DFT results

DFT-HSE06 run on In₂HgSe₃ [C2/m, monoclinic] finished: calculated layer band gap = 2.26 eV
r2SCAN+U+rVV10 run on FeSO₃·3H₂O [P2₁/c, monoclinic] finished: calculated layer band gap = 3.58 eV, calculated layer least direct gap = 3.59 eV
DFT-HSE06 run on Sb [R3̄m, rhombohedral] finished: calculated layer band gap = 1.76 eV
DFT-HSE06 run on TlBrF₂ [C2/m, monoclinic] finished: calculated layer band gap = 3.78 eV
DFT-HSE06 run on Fe₇Sb₁₀O₁₈Br₈ [P1̄, triclinic] finished: calculated layer band gap = 2.70 eV
DFT-HSE06 run on PaOSCl [R3m, rhombohedral] finished: calculated layer band gap = 2.83 eV
DFT-HSE06 run on Au₂LiF₈ [C2/m, monoclinic] finished: calculated layer band gap = 1.30 eV
r2SCAN+rVV10 run on HfMnSe₄ [P2/m, monoclinic] finished: calculated layer band gap = 0.00 eV